Simulation summary

crystal, space group, method, result
intermetallic Hf₄MnIr₃, "I4/mmm, no. 139", r²SCAN, ρλ along the worst axis 19.7 ×10⁻¹⁶ Ω m²
intermetallic Sc₁₂ZnIn₃, "P4/mmm, no. 123", r²SCAN, ρλ along the worst axis 33.5 ×10⁻¹⁶ Ω m²; degree of transport spin polarisation 31 %
holmium rhodium germanide HoRh₂Ge₂, "I4/mmm, no. 139", r²SCAN, ρλ along the worst axis 20.7 ×10⁻¹⁶ Ω m²
intermetallic Fe₂Pd₅Au₂, "C2/m, no. 12", r²SCAN, ρλ along the worst axis 17.7 ×10⁻¹⁶ Ω m²; degree of transport spin polarisation 65 %
Sc6AgGa5, Cmmm, r²SCAN, ρλ along the worst axis 26.1 ×10⁻¹⁶ Ω m²
intermetallic Y₂NiPt₃In₂, "P3m1, no. 156", r²SCAN, ρλ along the worst axis 19.6 ×10⁻¹⁶ Ω m²
BaPd₂SbP, "I4/mmm, no. 139", r²SCAN, ρλ along the worst axis 101 ×10⁻¹⁶ Ω m²
intermetallic Ba₂RhGa₂, "C2/m, no. 12", r²SCAN, ρλ along the worst axis 57.6 ×10⁻¹⁶ Ω m²